DFT results

a-In-Zn-O (cation ratio In:Zn = 1:5), Zn atom (bonded to 5 O; to 4 O without the defect; 3.31 Å from the defect) at interstitial H (charge -1; as a hydroxyl; nearest metals Zn at 2.5 Å, Zn at 2.6 Å, Zn at 2.6 Å, Zn at 2.7 Å and In at 2.7 Å) by r²SCAN (remark: not checked against measurements; a learned potential made the glass; it may ionize in a larger cell; metals trap two of the electrons, and in HSE06 such forms are almost never as stable as charge +1; includes a lasting rearrangement of the glass; without the cell's charged background, about 0.2 eV higher per unit of positive charge; with the core hole its sign may differ) => initial-state Zn 1s binding-energy shift (relative to its element's mean in the defect-free film) -0.63 eV, initial-state Zn 1s binding-energy shift (relative to the same atom without the defect) -0.76 eV
a-In-Zn-O (cation ratio In:Zn = 1:1), Zn atom (bonded to 4 O; 3.72 Å from the defect) at an O vacancy (charge +2; the missing O was bonded to 4 In; nearest metals In at 1.7 Å, In at 2.5 Å, In at 2.7 Å, In at 2.7 Å and Zn at 3.5 Å) by r²SCAN (remark: not checked against measurements; a learned potential made the glass; the structure isn't a minimum in HSE06; without the cell's charged background, about 0.2 eV higher per unit of positive charge; with the core hole its sign may differ) => initial-state Zn 1s binding-energy shift (relative to its element's mean in the defect-free film) 0.03 eV, initial-state Zn 1s binding-energy shift (relative to the same atom without the defect) -0.04 eV
amorphous InGaZnO_x (In/Ga/Zn molar ratio 5/1/3), Zn atom (bonded to 5 O; to 4 O without the defect; 3.18 Å from the defect) at interstitial H (charge -1; as a hydroxyl; nearest metals Zn at 2.5 Å, Zn at 2.8 Å, In at 2.8 Å, In at 2.8 Å and Zn at 2.8 Å) by r²SCAN (remark: not checked against measurements; a learned potential made the glass; it may ionize in a larger cell; metals trap two of the electrons, and in HSE06 such forms are almost never as stable as charge +1; includes a lasting rearrangement of the glass; without the cell's charged background, about 0.2 eV higher per unit of positive charge; with the core hole its sign may differ) => initial-state Zn 1s binding-energy shift (relative to its element's mean in the defect-free film) 0.28 eV, initial-state Zn 1s binding-energy shift (relative to the same atom without the defect) 0.17 eV
amorphous In-Ga-Zn oxide (In:Ga:Zn = 5:1:6), Zn atom (neighbours O at 1.94, 1.99 and 2.14 Å; H at 1.58 Å; nearest metal Zn at 2.77 Å; 1.58 Å from the defect) at an O vacancy with one H 3.7 Å away (charge -1; as H on metal; the missing O was bonded to 2 In and 2 Zn; the metals nearest to the vacant site are Zn at 1.8 Å, In at 2.0 Å, Zn at 2.3 Å, In at 2.7 Å and In at 3.4 Å) by r²SCAN (remark: not checked against measurements; a learned potential made the glass; it may ionize in a larger cell; metals trap two of the electrons, and in HSE06 such forms are almost never as stable as charge +1; without the cell's charged background, about 0.2 eV higher per unit of positive charge; with the core hole its sign may differ) => initial-state Zn 1s binding-energy shift (relative to its element's mean in the defect-free film) 0.45 eV, initial-state Zn 1s binding-energy shift (relative to the same atom without the defect) 0.30 eV
amorphous InGaZnO_x (In/Ga/Zn molar ratio 1/1/4), Zn atom (bonded to 4 O; 2.48 Å from the defect) (the higher in shift of 2 such) at interstitial H (charge -1; as a hydroxyl; nearest metals Zn at 2.5 Å, Zn at 2.5 Å, Zn at 2.5 Å, Zn at 2.8 Å and Ga at 3.2 Å) by r²SCAN (remark: not checked against measurements; a learned potential made the glass; it may ionize in a larger cell; metals trap two of the electrons, and in HSE06 such forms are almost never as stable as charge +1; without the cell's charged background, about 0.2 eV higher per unit of positive charge; with the core hole its sign may differ) => initial-state Zn 1s binding-energy shift (relative to its element's mean in the defect-free film) 0.57 eV, initial-state Zn 1s binding-energy shift (relative to the same atom without the defect) 0.25 eV
amorphous InGaZnO_x (In/Ga/Zn molar ratio 1/1/2), Zn atom (bonded to 4 O; 3.43 Å from the defect) at an O vacancy with one H 3.1 Å away (charge -1; as H on metal; the missing O was bonded to 2 Ga and 1 Zn; the metals nearest to the vacant site are In at 1.8 Å, Zn at 2.1 Å, Ga at 2.7 Å, In at 3.0 Å and Ga at 3.1 Å) by r²SCAN (remark: not checked against measurements; a learned potential made the glass; it may ionize in a larger cell; metals trap two of the electrons, and in HSE06 such forms are almost never as stable as charge +1; without the cell's charged background, about 0.2 eV higher per unit of positive charge; with the core hole its sign may differ) => initial-state Zn 1s binding-energy shift (relative to its element's mean in the defect-free film) -0.41 eV, initial-state Zn 1s binding-energy shift (relative to the same atom without the defect) 0.11 eV
a-Ga-Zn-O (cation ratio Ga:Zn = 1:1), Zn atom (bonded to 4 O; 3.96 Å from the defect) at an O vacancy (charge 0; the missing O was bonded to 2 Ga and 1 Zn; nearest metals Ga at 1.4 Å, Zn at 1.9 Å, Ga at 2.0 Å, Ga at 3.3 Å and Ga at 3.4 Å) by r²SCAN (remark: not checked against measurements; a learned potential made the glass; with the core hole its sign may differ) => initial-state Zn 1s binding-energy shift (relative to its element's mean in the defect-free film) -0.50 eV, initial-state Zn 1s binding-energy shift (relative to the same atom without the defect) -0.08 eV
amorphous Ga-Zn oxide (Ga:Zn = 2:1), Zn atom (bonded to 4 O; 3.85 Å from the defect) at an O vacancy holding two H (charge +2; as one H on metal and a hydroxyl; the missing O was bonded to 2 Ga and 2 Zn; nearest metals Ga at 1.9 Å, Zn at 1.9 Å, Ga at 2.4 Å, Zn at 2.5 Å and Zn at 3.3 Å) by r²SCAN (remark: not checked against measurements; a learned potential made the glass; without the cell's charged background, about 0.2 eV higher per unit of positive charge; with the core hole its sign may differ) => initial-state Zn 1s binding-energy shift (relative to its element's mean in the defect-free film) 0.47 eV, initial-state Zn 1s binding-energy shift (relative to the same atom without the defect) 0.08 eV
a-Ga-Zn-O (cation ratio Ga:Zn = 1:5), Zn atom (bonded to 4 O; 3.66 Å from the defect) at an O vacancy holding one H (charge +1; as H on metal; the missing O was bonded to 1 Ga and 3 Zn; nearest metals Zn at 1.9 Å, Ga at 2.0 Å, Zn at 2.0 Å, Zn at 2.4 Å and Zn at 3.1 Å) by r²SCAN (remark: not checked against measurements; a learned potential made the glass; without the cell's charged background, about 0.2 eV higher per unit of positive charge; with the core hole its sign may differ) => initial-state Zn 1s binding-energy shift (relative to its element's mean in the defect-free film) -0.36 eV, initial-state Zn 1s binding-energy shift (relative to the same atom without the defect) -0.63 eV
a-In-Zn-O (cation ratio In:Zn = 1:3), Zn atom (bonded to 3 O; to 4 O without the defect; 3.53 Å from the defect) at interstitial H (charge -1; as H on metal; nearest metals Zn at 1.6 Å, Zn at 1.7 Å, Zn at 2.8 Å, Zn at 3.1 Å and Zn at 3.2 Å) by r²SCAN (remark: not checked against measurements; a learned potential made the glass; usually not the lowest form at this charge; includes a lasting rearrangement of the glass; without the cell's charged background, about 0.2 eV higher per unit of positive charge; with the core hole its sign may differ) => initial-state Zn 1s binding-energy shift (relative to its element's mean in the defect-free film) 0.77 eV, initial-state Zn 1s binding-energy shift (relative to the same atom without the defect) 0.47 eV
amorphous InGaZnO_x (In/Ga/Zn molar ratio 4/1/1), Zn atom (bonded to 4 O; 3.92 Å from the defect) at an O vacancy holding one H (charge +1; as H on metal; the missing O was bonded to 3 In; nearest metals In at 2.1 Å, In at 2.3 Å, In at 2.5 Å, In at 3.1 Å and In at 3.2 Å) by r²SCAN (remark: not checked against measurements; a learned potential made the glass; without the cell's charged background, about 0.2 eV higher per unit of positive charge; with the core hole its sign may differ) => initial-state Zn 1s binding-energy shift (relative to its element's mean in the defect-free film) 0.14 eV, initial-state Zn 1s binding-energy shift (relative to the same atom without the defect) 0.08 eV
amorphous InGaZnO_x (In/Ga/Zn molar ratio 2/1/3), Zn atom (with a share of the trapped electrons; neighbours O at 1.92, 2.02 and 2.05 Å; nearest metal In at 2.55 Å; 6.4 Å from the defect) at an O vacancy holding one H (charge -1; as H on metal; the missing O was bonded to 3 In and 1 Zn; nearest metals In at 2.0 Å, Zn at 2.4 Å, In at 2.4 Å, In at 2.5 Å and Zn at 2.9 Å) by r²SCAN (remark: not checked against measurements; a learned potential made the glass; metals trap two of the electrons, and in HSE06 such forms are almost never as stable as charge +1; includes a lasting rearrangement of the glass; without the cell's charged background, about 0.2 eV higher per unit of positive charge; with the core hole its sign may differ) => initial-state Zn 1s binding-energy shift (relative to its element's mean in the defect-free film) 0.93 eV, initial-state Zn 1s binding-energy shift (relative to the same atom without the defect) 0.61 eV
amorphous Ga-Zn oxide (Ga:Zn = 5:1), Zn atom (bonded to 4 O; 2.74 Å from the defect) at an O vacancy with one H 2.9 Å away (charge -1; as H on metal; the missing O was bonded to 3 Ga; the metals nearest to the vacant site are Ga at 1.5 Å, Ga at 1.6 Å, Ga at 2.1 Å, Ga at 3.1 Å and Ga at 3.5 Å) by r²SCAN (remark: not checked against measurements; a learned potential made the glass; metals trap two of the electrons; without the cell's charged background, about 0.2 eV higher per unit of positive charge; with the core hole its sign may differ) => initial-state Zn 1s binding-energy shift (relative to its element's mean in the defect-free film) 0.04 eV, initial-state Zn 1s binding-energy shift (relative to the same atom without the defect) 0.05 eV
amorphous In-Ga-Zn oxide (In:Ga:Zn = 3:2:1), Zn atom (bonded to 4 O; 3.99 Å from the defect) at an O vacancy holding one H (charge -1; as H on metal; the missing O was bonded to 2 In, 1 Ga and 1 Zn; nearest metals Ga at 1.9 Å, Zn at 2.1 Å, In at 2.2 Å, In at 2.4 Å and In at 3.6 Å) by r²SCAN (remark: not checked against measurements; a learned potential made the glass; it may ionize in a larger cell; metals trap two of the electrons, and in HSE06 such forms are almost never as stable as charge +1; without the cell's charged background, about 0.2 eV higher per unit of positive charge; with the core hole its sign may differ) => initial-state Zn 1s binding-energy shift (relative to its element's mean in the defect-free film) 0.20 eV, initial-state Zn 1s binding-energy shift (relative to the same atom without the defect) 0.05 eV
amorphous InGaZnO4 (cooled at 270 K/ps), Zn atom (bonded to 5 O; 3.38 Å from the defect) at an O vacancy holding one H (charge -1; as H on metal; the missing O was bonded to 1 In, 1 Ga and 2 Zn; nearest metals Ga at 1.7 Å, Zn at 1.9 Å, In at 2.1 Å, Zn at 2.2 Å and Zn at 3.4 Å) by r²SCAN (remark: not checked against measurements; a learned potential made the glass; metals trap two of the electrons, and in HSE06 such forms are almost never as stable as charge +1; without the cell's charged background, about 0.2 eV higher per unit of positive charge; with the core hole its sign may differ) => initial-state Zn 1s binding-energy shift (relative to its element's mean in the defect-free film) -0.46 eV, initial-state Zn 1s binding-energy shift (relative to the same atom without the defect) -0.11 eV
amorphous In-Zn oxide (In:Zn = 1:2), Zn atom (bonded to 4 O and 1 H; to 4 O without the defect; 1.74 Å from the defect) at an O vacancy with two H 4.1 and 4.2 Å away (charge 0; as two H on metals; the missing O was bonded to 4 In; the metals nearest to the vacant site are In at 2.3 Å, In at 2.6 Å, In at 2.6 Å, In at 2.8 Å and Zn at 3.0 Å) by r²SCAN (remark: not checked against measurements; a learned potential made the glass; with the core hole its sign may differ) => initial-state Zn 1s binding-energy shift (relative to its element's mean in the defect-free film) 0.34 eV, initial-state Zn 1s binding-energy shift (relative to the same atom without the defect) -0.12 eV
amorphous Ga-Zn oxide (Ga:Zn = 1:2), Zn atom (bonded to 3 O and 1 H; to 4 O without the defect; 1.73 Å from the defect) at an O vacancy with one H 4.0 Å away (charge -1; as H on metal; the missing O was bonded to 1 Ga and 2 Zn; the metals nearest to the vacant site are Zn at 1.4 Å, Zn at 1.7 Å, Ga at 2.1 Å, Ga at 3.1 Å and Zn at 3.2 Å) by r²SCAN (remark: not checked against measurements; a learned potential made the glass; metals trap two of the electrons, and in HSE06 such forms are almost never as stable as charge +1; without the cell's charged background, about 0.2 eV higher per unit of positive charge; with the core hole its sign may differ) => initial-state Zn 1s binding-energy shift (relative to its element's mean in the defect-free film) 0.78 eV, initial-state Zn 1s binding-energy shift (relative to the same atom without the defect) 0.87 eV
amorphous InGaZnO_x (In/Ga/Zn molar ratio 1/3/2), Zn atom (bonded to 4 O; 3.50 Å from the defect) (the higher in shift of 2 such) at an O vacancy with one H 3.8 Å away (charge -1; as H on metal; the missing O was bonded to 3 Ga; the metals nearest to the vacant site are Ga at 1.4 Å, In at 2.1 Å, Zn at 2.4 Å, Ga at 3.3 Å and Ga at 3.4 Å) by r²SCAN (remark: not checked against measurements; a learned potential made the glass; metals trap two of the electrons, and in HSE06 such forms are almost never as stable as charge +1; without the cell's charged background, about 0.2 eV higher per unit of positive charge; with the core hole its sign may differ) => initial-state Zn 1s binding-energy shift (relative to its element's mean in the defect-free film) 0.53 eV, initial-state Zn 1s binding-energy shift (relative to the same atom without the defect) 0.04 eV
amorphous In-Zn oxide (In:Zn = 2:1), Zn atom (bonded to 4 O; 3.39 Å from the defect) at an O vacancy holding one H (charge -1; as H on metal; the missing O was bonded to 4 In; nearest metals In at 1.7 Å, In at 2.4 Å, In at 2.5 Å, In at 2.5 Å and Zn at 2.8 Å) by r²SCAN (remark: not checked against measurements; a learned potential made the glass; it may ionize in a larger cell; metals trap two of the electrons, and in HSE06 such forms are almost never as stable as charge +1; includes a lasting rearrangement of the glass; without the cell's charged background, about 0.2 eV higher per unit of positive charge; with the core hole its sign may differ) => initial-state Zn 1s binding-energy shift (relative to its element's mean in the defect-free film) -0.20 eV, initial-state Zn 1s binding-energy shift (relative to the same atom without the defect) -0.10 eV
amorphous In-Zn oxide (In:Zn = 5:1), Zn atom (bonded to 4 O; 2.97 Å from the defect) at an O vacancy with one H 2.8 Å away (charge -1; as H on metal; the missing O was bonded to 2 In and 1 Zn; the metals nearest to the vacant site are In at 1.8 Å, Zn at 1.9 Å, In at 2.5 Å, Zn at 2.7 Å and In at 3.6 Å) by r²SCAN (remark: not checked against measurements; a learned potential made the glass; it may ionize in a larger cell; metals trap two of the electrons, and in HSE06 such forms are almost never as stable as charge +1; without the cell's charged background, about 0.2 eV higher per unit of positive charge; with the core hole its sign may differ) => initial-state Zn 1s binding-energy shift (relative to its element's mean in the defect-free film) -0.07 eV, initial-state Zn 1s binding-energy shift (relative to the same atom without the defect) -0.26 eV
amorphous InGaZnO_x (In/Ga/Zn molar ratio 1/2/1), Zn atom (bonded to 4 O; 3.81 Å from the defect) at interstitial H (charge -1; as H on metal; nearest metals Zn at 1.7 Å, Ga at 1.9 Å, Zn at 2.4 Å, Ga at 2.5 Å and In at 3.4 Å) by r²SCAN (remark: not checked against measurements; a learned potential made the glass; usually not the lowest form at this charge; without the cell's charged background, about 0.2 eV higher per unit of positive charge; with the core hole its sign may differ) => initial-state Zn 1s binding-energy shift (relative to its element's mean in the defect-free film) -0.15 eV, initial-state Zn 1s binding-energy shift (relative to the same atom without the defect) -0.36 eV
amorphous In-Ga-Zn oxide (In:Ga:Zn = 2:3:1), Zn atom (bonded to 4 O; to 5 O without the defect; 3.03 Å from the defect) at interstitial H (charge -1; as a hydroxyl; nearest metals In at 2.3 Å, Ga at 2.5 Å, Ga at 2.6 Å, Ga at 2.7 Å and Zn at 3.0 Å) by r²SCAN (remark: not checked against measurements; a learned potential made the glass; metals trap two of the electrons, and in HSE06 such forms are almost never as stable as charge +1; includes a lasting rearrangement of the glass; without the cell's charged background, about 0.2 eV higher per unit of positive charge; with the core hole its sign may differ) => initial-state Zn 1s binding-energy shift (relative to its element's mean in the defect-free film) -0.53 eV, initial-state Zn 1s binding-energy shift (relative to the same atom without the defect) -0.17 eV
amorphous In-Ga-Zn oxide (In:Ga:Zn = 3:1:2), Zn atom (bonded to 5 O; to 6 O without the defect; 3.79 Å from the defect) at an O vacancy holding one H (charge -1; as H on metal; the missing O was bonded to 3 In; nearest metals In at 1.9 Å, In at 2.2 Å, In at 2.2 Å, Zn at 3.5 Å and Zn at 3.5 Å) by r²SCAN (remark: not checked against measurements; a learned potential made the glass; it may ionize in a larger cell; metals trap two of the electrons, and in HSE06 such forms are almost never as stable as charge +1; includes a lasting rearrangement of the glass; without the cell's charged background, about 0.2 eV higher per unit of positive charge; with the core hole its sign may differ) => initial-state Zn 1s binding-energy shift (relative to its element's mean in the defect-free film) 0.26 eV, initial-state Zn 1s binding-energy shift (relative to the same atom without the defect) 0.20 eV
amorphous In-Ga-Zn oxide (In:Ga:Zn = 1:4:1), Zn atom (bonded to 4 O; 2.40 Å from the defect) at interstitial H (charge +1; as a hydroxyl; nearest metals Ga at 2.3 Å, Zn at 2.4 Å, Zn at 2.4 Å, Ga at 2.7 Å and Ga at 3.0 Å) by r²SCAN (remark: not checked against measurements; a learned potential made the glass; without the cell's charged background, about 0.2 eV higher per unit of positive charge; with the core hole its sign may differ) => initial-state Zn 1s binding-energy shift (relative to its element's mean in the defect-free film) 0.03 eV, initial-state Zn 1s binding-energy shift (relative to the same atom without the defect) -0.20 eV
amorphous In-Ga-Zn oxide (In:Ga:Zn = 1:3:6), Zn atom (bonded to 5 O; 2.29 Å from the defect) at an O vacancy with one H 3.7 Å away (charge -1; as H on metal; the missing O was bonded to 1 Ga and 3 Zn; the metals nearest to the vacant site are Ga at 1.3 Å, Ga at 1.7 Å, Zn at 2.3 Å, Zn at 3.3 Å and Zn at 3.4 Å) by r²SCAN (remark: not checked against measurements; a learned potential made the glass; metals trap two of the electrons, and in HSE06 such forms are almost never as stable as charge +1; without the cell's charged background, about 0.2 eV higher per unit of positive charge; with the core hole its sign may differ) => initial-state Zn 1s binding-energy shift (relative to its element's mean in the defect-free film) 0.04 eV, initial-state Zn 1s binding-energy shift (relative to the same atom without the defect) -0.13 eV
amorphous In-Ga-Zn oxide (In:Ga:Zn = 3:1:1), Zn atom (bonded to 4 O; 2.78 Å from the defect) at an O vacancy holding one H (charge +1; as H on metal; the missing O was bonded to 3 In; nearest metals In at 2.0 Å, In at 2.1 Å, In at 2.3 Å, Zn at 2.8 Å and Ga at 3.3 Å) by r²SCAN (remark: not checked against measurements; a learned potential made the glass; includes a lasting rearrangement of the glass; without the cell's charged background, about 0.2 eV higher per unit of positive charge; with the core hole its sign may differ) => initial-state Zn 1s binding-energy shift (relative to its element's mean in the defect-free film) -0.45 eV, initial-state Zn 1s binding-energy shift (relative to the same atom without the defect) 0.04 eV